Compound & Case & Theory & Remark & Result \\
\hline
Si–O scission in SiO2 by F⁻(aq) with NH4⁺(aq) (cluster model: Si(OSiH3)(OH)F-OSiH3) & 3 further explicit waters, etchant at 1 mol/L, its parts already together, associative path & r2SCAN-D4/SMD//B3LYP-D4 & this method missed its lab check; in ωB97M-V/SMD it lies below a neighboring minimum, so is no barrier from that side & Gibbs energy of the first transition state relative to the separated reactants (Si-F forms, 25 °C) 14.5 kJ/mol; Gibbs energy of the second transition state relative to the separated reactants (2 H transfers, 25 °C) 45.8 kJ/mol \\
Si-H bond oxidation by H2SO5 in water, with the Si(OSiH3)3-H cluster representing silicon's native oxide & 3 further explicit waters, etchant at 1 mol/L, its parts already together, multistep oxidation & LC-ωPBE-D3(BJ)/SMD//B3LYP-D4 & this method missed its lab check; a structure keeps a stray imaginary mode & Gibbs energy of the first transition state relative to the separated reactants (Si-O forms and 2 H transfers, 25 °C) 86.3 kJ/mol \\
the aqueous cleavage of the Si-O bond of SiH2(GeH3)-OH (a cluster model of SiGe) by HF & 3 further explicit waters, etchant at 1 mol/L, associative path & ωB97M-V/SMD//B3LYP-D4 & this method missed its lab check; in ωB97M-V/SMD it lies below a neighboring minimum, so is no barrier from that side & Gibbs energy of the first transition state relative to the separated reactants (Si-F forms and 2 H transfers, 25 °C) 54.0 kJ/mol; Gibbs energy of the second transition state relative to the separated reactants (2 H transfers, 25 °C) 49.5 kJ/mol \\
aqueous reaction GeF3-OSi(OH)3 + H3PO4 (Ge–O cleavage, Ge silicate cluster model) & 3 further explicit waters, etchant at 1 mol/L, associative path & PBE0-D3(BJ)/SMD//B3LYP-D4 & this method missed its lab check; no saddle was found, so a constrained structure stands in for it & Gibbs energy of the first transition state relative to the separated reactants (Ge-O forms, 25 °C) 7.7 kJ/mol \\
the aqueous oxidation of the Si-Si bond of SiHF-Si on an edge of a ten-atom cage cut from silicon and capped with H, as on a (100) face (a cluster model of silicon) by H2O2 with NH3 & 3 further explicit waters, etchant at 1 mol/L, its parts already together, multistep oxidation & LC-ωPBE-D3(BJ)/SMD//B3LYP-D4 & this method missed its lab check; in ωB97M-V/SMD it lies below a neighboring minimum, so is no barrier from that side & Gibbs energy of the first transition state relative to the separated reactants (Si-O forms and H transfer, 25 °C) 23.4 kJ/mol \\
the aqueous cleavage of the Ta-N bond of TaO(OH)2-NHTaO(OH)2 (a cluster model of the oxidised surface of a nitride of Ta) by HO2⁻ (keeping its O-O bond) & 3 further explicit waters, etchant at 1 mol/L, a path on which the metal first binds the new group & PBE0-D3(BJ)/SMD//B3LYP-D4 & this method missed its lab check; includes the metal's uptake of water; the metal may hold too few waters; forms with a further bridge, which can be much lower, were left out & Gibbs energy of the first transition state relative to the separated reactants (Ta-O forms, 25 °C) -121.7 kJ/mol; Gibbs energy of the first intermediate relative to the separated reactants (with the bond whole and a new group other than water on the metal, 25 °C) -140.1 kJ/mol; Gibbs energy of the second transition state relative to the separated reactants (H transfer, 25 °C) -130.9 kJ/mol; Gibbs energy of the second intermediate relative to the separated reactants (with the bond whole and a new group other than water on the metal, 25 °C) -162.2 kJ/mol; Gibbs energy of the third intermediate relative to the separated reactants (with the bond whole and a new group other than water on the metal, 25 °C) -179.3 kJ/mol \\
aqueous Si-Si bond cleavage of SiH(OH)-Si by water with H3PO4 assisting, ten-atom silicon cage capped with H, edge site, as on the (100) face (cluster model) & 3 further explicit waters, etchant at 1 mol/L, associative path & LC-ωPBE-D3(BJ)/SMD//B3LYP-D4 & this method missed its lab check; in ωB97M-V/SMD it lies below a neighboring minimum, so is no barrier from that side & Gibbs energy of the first transition state relative to the separated reactants (Si-O forms and 2 H transfers, 25 °C) 84.2 kJ/mol \\
the aqueous cleavage of the Ge-Ge bond of GeH2-Ge on an edge of a ten-atom cage cut from germanium and capped with H, as on a (100) face (a cluster model of germanium) by water & 3 further explicit waters, in pure water, direct path with no adduct & r2SCAN-D4/SMD//B3LYP-D4 & this method missed its lab check; no saddle was found, so a constrained structure stands in for it & Gibbs energy of the first transition state relative to the separated reactants (Ge-O forms, Ge-Ge breaks and H transfer, 25 °C) 159.3 kJ/mol \\